According to PET-OMat-S (machine-learned potential), Fe2CoNi3O8 (R-3m) (remark: doubtful: the cell and its end members may not have kept one structure) has a ΔH_mix relative to FeNi2O4 (Fd-3m) and FeCo2O4 (Fd-3m) of -35.44 meV atom⁻¹.